DFT results

Calculations on C$_{6}$H$_{6}$N$_{4}$O$_{2}$ (space group P$\bar{1}$) with r2SCAN+rVV10 yield an electron density of states mass of 4.0 m_e, an effective density of conduction states at 300 K of 2e+20 per cm³, a distance to the next conduction band of 0.07 eV, a hole mass of 7.3 m_e, a hole density of states mass of 9.6 m_e and an effective density of valence states at 300 K of 7.4e+20 per cm³.
With r²SCAN, we obtain for NaSrBO3 (space group P21/c) an electron density of states mass of 0.58 m_e, an effective density of conduction states at 300 K of 1.1e+19 per cm³, a distance to the next conduction band of 0.64 eV, a hole mass of 3.5 m_e, a hole density of states mass of 8.2 m_e and an effective density of valence states at 300 K of 5.9e+20 per cm³.
With r2SCAN+rVV10, we obtain for C$_{3}$H$_{3}$InO$_{6}$ (space group P6$_{3}$) an electron density of states mass of 10 m_e, an effective density of conduction states at 300 K of 8.4e+20 per cm³, a distance to the next conduction band of 0.00 eV, a hole mass of 11 m_e, a hole density of states mass of 6.7 m_e and an effective density of valence states at 300 K of 4.4e+20 per cm³.
With r²SCAN, we obtain for Ba$_{4}$AlNbO$_{8}$ (space group Cmmm) an electron density of states mass of 3.3 m_e, an effective density of conduction states at 300 K of 1.5e+20 per cm³, a distance to the next conduction band of 0.13 eV, a hole mass of 1.6 m_e, a hole density of states mass of 3.2 m_e and an effective density of valence states at 300 K of 1.5e+20 per cm³.
With r2SCAN+rVV10, we obtain for Cs$_{3}$AgSe$_{2}$ (space group R$\bar{3}$c) an electron density of states mass of 0.40 m_e, an effective density of conduction states at 300 K of 6.3e+18 per cm³, a distance to the next conduction band of 1.03 eV, a hole mass of 2.8 m_e, a hole density of states mass of 4.0 m_e and an effective density of valence states at 300 K of 2e+20 per cm³.
With r2SCAN+rVV10, we obtain for C$_{4}$H$_{10}$O$_{2}$SSn (space group Pnma) an electron density of states mass of 0.58 m_e, an effective density of conduction states at 300 K of 1.1e+19 per cm³, a distance to the next conduction band of 0.28 eV, a hole mass of 3.7 m_e, a hole density of states mass of 6.3 m_e and an effective density of valence states at 300 K of 4e+20 per cm³.
With r2SCAN+rVV10, we obtain for RbCrP$_{2}$Se$_{5}$S$_{2}$ (space group C2) an electron density of states mass of 8.8 m_e, an effective density of conduction states at 300 K of 6.6e+20 per cm³, a distance to the next conduction band of its spin of 0.01 eV, a hole mass of 1.7 m_e, a hole density of states mass of 4.3 m_e and an effective density of valence states at 300 K of 2.2e+20 per cm³.
Calculations on C17H15NO4 (space group P1) with r2SCAN+rVV10 yield an electron density of states mass of 6.3 m_e, an effective density of conduction states at 300 K of 4e+20 per cm³, a distance to the next conduction band of 0.72 eV, a hole mass of 16 m_e, a hole density of states mass of 13 m_e and an effective density of valence states at 300 K of 1.1e+21 per cm³.
Calculations on Bi$_{4}$CoFe$_{3}$O$_{12}$ (space group P1) with r2SCAN+U yield an electron density of states mass of 8.1 m_e, an effective density of conduction states at 300 K of 5.8e+20 per cm³, a distance to the next conduction band of its spin of 0.02 eV, a hole mass of 1.9 m_e, a hole density of states mass of 2.5 m_e and an effective density of valence states at 300 K of 1e+20 per cm³.
Calculations on Gd$_{3}$Y$_{13}$O$_{24}$ (space group C2) with r²SCAN yield an electron density of states mass of 0.54 m_e, an effective density of conduction states at 300 K of 9.8e+18 per cm³, a distance to the next conduction band of its spin of 0.35 eV, a distance to the conduction bottom of the other spin of 0.01 eV, a hole mass of 6.8 m_e and a hole density of states mass of 6.0 m_e.
Calculations on Pb$_{3}$EuI$_{8}$ (space group R$\bar{3}$m) with r2SCAN+rVV10 yield an electron density of states mass of 0.49 m_e, an effective density of conduction states at 300 K of 8.6e+18 per cm³, a distance to the next conduction band of its spin of 0.05 eV, a distance to the conduction bottom of the other spin of 0.00 eV, a hole mass of 17 m_e and a hole density of states mass of 6.4 m_e.
With r²SCAN, we obtain for indite (FeIn$_{2}$S$_{4}$) an electron density of states mass of 1.3 m_e, an effective density of conduction states at 300 K of 3.7e+19 per cm³, a distance to the next conduction band of its spin of 0.08 eV, a hole mass of 1.4 m_e, a hole density of states mass of 1.8 m_e and an effective density of valence states at 300 K of 6.1e+19 per cm³.
With r2SCAN+rVV10, we obtain for ZnNpBr$_{6}$ (space group P$\bar{3}$1m) an electron density of states mass of 15 m_e, an effective density of conduction states at 300 K of 1.5e+21 per cm³, a distance to the next conduction band of its spin of 0.17 eV, a hole mass of 6.0 m_e, a hole density of states mass of 6.9 m_e and an effective density of valence states at 300 K of 4.5e+20 per cm³.
Calculations on Nd$_{2}$(SO$_{4}$)$_{3}$ (space group C2/c) with r²SCAN yield an electron density of states mass of 4.0 m_e, an effective density of conduction states at 300 K of 2e+20 per cm³, a distance to the next conduction band of 0.00 eV, a hole mass of 9.4 m_e, a hole density of states mass of 10 m_e and an effective density of valence states at 300 K of 8e+20 per cm³.
With r2SCAN+U, we obtain for GeV(BO$_{3}$)$_{2}$ (space group R$\bar{3}$) an electron density of states mass of 1.4 m_e, an effective density of conduction states at 300 K of 4.4e+19 per cm³, a distance to the next conduction band of its spin of 0.98 eV, a hole mass of 21 m_e, a hole density of states mass of 19 m_e and an effective density of valence states at 300 K of 2.1e+21 per cm³.
Calculations on Cd$_{2}$SnSiAs$_{4}$ (space group I$\bar{4}$) with r2SCAN+rVV10 yield an electron density of states mass of 0.050 m_e, an effective density of conduction states at 300 K of 2.8e+17 per cm³, a distance to the next conduction band of 0.99 eV, a hole mass of 0.44 m_e, a hole density of states mass of 0.79 m_e and an effective density of valence states at 300 K of 1.8e+19 per cm³.